DFT results

TiZrSrBaO6 (Pmmm), at 8 GPa
functional: LDA+U
calculated bandgap: 2.53 eV

ReZrS4 (P-6m2), +1% biaxial strain in the (0001) plane, other dimensions held
functional: PBE+D3(BJ)
calculated bandgap: 0.00 eV

Hf2GeSiTe2 (P-4m2)
functional: r²SCAN
remark: doubtful: it relaxed to a cell whose proportions differ from the given one's by over 8%
ΔEf: -0.77 eV per atom

Al12MoWTi2 (I4/mmm)
functional: LAK
calculated bandgap: 0.00 eV

TaWCrC (P-3m1), +1.2% uniaxial strain along [0001]
functional: r²SCAN
electronic density of states near the Fermi level (within about 0.2 eV): 0.744 states/eV per atom

1T-titanium(IV) sulfide (P-3m1)
functional: rev-vdW-DF2
electronic density of states near the Fermi level (within about 0.2 eV): 0.176 states/eV per atom
⟨vF⟩: 2.933 10⁵ m/s
modulus of rigidity (Hill average): 31.06 GPa
Hill-averaged Young's modulus: 74.47 GPa
single-crystal elastic constant C11: 143.4 GPa
single-crystal elastic constant C12: 28.71 GPa

Al3Ga3P5As (Pmm2)
functional: GGA-PBE
static dielectric constant κ: 12.0

CrBe12 (I4/mmm)
functional: WC
electronic density of states near the Fermi level (within about 0.4 eV): 0.213 states/eV per atom
spin polarization P close to the Fermi level: -3.48 %
largest single-site spin moment (m_max): 1.695 Bohr magnetons

VHfS2Se2, sheet
functional: PW91
work function φ: 5.71 eV

GeSb2SeTe3, sheet, +1% uniaxial strain along a shortest lattice vector
functional: GGA-PBE
remark: doubtful
VBM depth below vacuum: 5.79 eV

ZnCdMg2O4 (P4/mmm), -0.5% biaxial strain in the (100) plane
functional: GGA-PBE
c: 4.433 Å
ρ: 5.481 g/cm³
⟨dNN⟩: 2.216 Å
shortest center-to-vertex distance in the O coordination polyhedron: 2.216 Å
distance from oxygen to the furthest atom in its first coordination sphere: 2.239 Å
relative change in the (100) interplanar spacing: 0.489 %

BiNbSe4, sheet, -0.75% uniaxial strain in its plane, at right angles to a shortest lattice vector
functional: GGA-PBEsol
work function φ: 5.53 eV

Nb4AsP3 (Pmm2)
functional: r²SCAN
ΔEf: -1.02 eV per atom

PdTiGe (P-62m), -0.5% biaxial strain in the (0001) plane
functional: GGA-PBE
relative change in the (0001) interplanar spacing: 0.660 %

Be12Hf (I4/mmm)
functional: PET-OMat-S (machine-learned potential)
single-crystal elastic constant C44: 123.6 GPa

Ir2ZnB2 (I4/mmm), -1.2% biaxial strain in the (001) plane
functional: PET-OMAD-S+D3(BJ) (machine-learned potential)
ΔE vs. the undeformed cell: 2.969 meV/atom
average in-plane normal stress (+ tensile, − compressive): -3.718 GPa

Au3CsO2 (P-3m1), on the lattice of CsAg3O2
functional: GLLB-SC
conduction-band effective mass: 2.65 m0

Sb2STe2, two-dimensional crystal, +1.5% biaxial strain in its plane
functional: DFT-LDA
remark: doubtful
VBM depth below vacuum: 5.15 eV

Ti2ZrPb3O9 (Pmm2), +3% biaxial strain in the (010) plane, other dimensions held
functional: r²SCAN
⟨dNN⟩: 2.026 Å
shortest center-to-vertex distance in the O coordination polyhedron: 1.739 Å
distance from oxygen to the furthest atom in its first coordination sphere: 2.135 Å

SnAuAg2 (F-43m)
functional: LAK
ΔEf: 0.05 eV per atom

Bi2Ag3Ni3 (Pm)
functional: PET-OMat-S (machine-learned potential)
ΔEf: 0.19 eV per atom

ZnHgS2 (P63mc)
functional: MACE-MPA-0+D3(BJ) (machine-learned potential)
cell volume per atom: 22.5 Å³/atom

ZnCa5O6 (P-6m2)
functional: optB88-vdW
calculated minimum direct band gap: 2.399 eV

Fe2SSe, two-dimensional crystal, +1.5% uniaxial strain along a shortest lattice vector
functional: GGA-PBE
ΔE vs. the undeformed cell: 1.503 meV/atom
2D uniaxial stress σ (positive in tension): 0.972 N/m

Ti7HfN8 (P2/m), -1.5% biaxial strain in the (100) plane
functional: GGA-PBEsol
electronic density of states near the Fermi level (within about 0.4 eV): 0.381 states/eV per atom
ΔE vs. the undeformed cell: 8.834 meV/atom
average in-plane normal stress (+ tensile, − compressive): -9.912 GPa

Sn2GeTe3 (P-3m1), +1.2% uniaxial strain along [1-100]
functional: PET-OMAD-S (machine-learned potential)
ΔE vs. the undeformed cell: 0.555 meV/atom
longitudinal stress in uniaxial tension (+) or compression (−): 0.501 GPa

Co7MgO8 (P3m1), +1.5% uniaxial strain along [0001]
functional: rigid-ion Morse (force field)
remark: not the ground state
cell volume per atom: 12.0 Å³/atom

3R-MoSSe
functional: PBE+D3(BJ)
cell volume per atom: 18.3 Å³/atom

GaInScN3 (Cm), +1.6% biaxial strain in the (100) plane
functional: DFT-LDA
calculated bandgap: 1.39 eV

Ga6TeSe2S3 (Cm)
functional: PBE+D3(BJ)
directional harmonic mean hole mass ⟨1/mh*⟩⁻¹: 0.311 m0

PbSnGeSi (Pmm2), +1.5% biaxial strain in the (001) plane
functional: GGA-PBEsol
length of lattice vector a: 4.408 Å
length of lattice vector b: 4.414 Å
c: 18.22 Å
ρ: 5.995 g/cm³
⟨dNN⟩: 2.665 Å
shortest center-to-vertex distance in the Pb coordination polyhedron: 2.684 Å

HTaO3 (R-3)
functional: HSE06@PBE
calculated bandgap: 4.42 eV
expt.: HTaO3 (phase not stated): optical gap 4.7 eV (powder, described as N-doped, UV-vis diffuse reflectance)